DFT results

DFT-PBE predicts that the (010) surface plane of orthorhombic ordered Sn₀.₅Si₀.₅O₂ in #65 (d_slab = 6.4 Å) has a calculated band gap of 1.70 eV.

DFT-PBEsol predicts that orthorhombic ordered TaSi₀.₅Ge₀.₅ in #25 has a DOS near EF (about ±0.4 eV) of 0.381 states/eV per atom.

PET-OMat-S (machine-learned potential) gives monoclinic Ga₅InAsSb₅ in #8 a bulk modulus K of 44 GPa.

PBE+D3 predicts that cubic Te₃Se₅ in #221 has a DOS near EF (about ±0.4 eV) of 0.560 states/eV per atom and a Γ-point frequency of the computational cell's topmost phonon branch of 179.8 1/cm.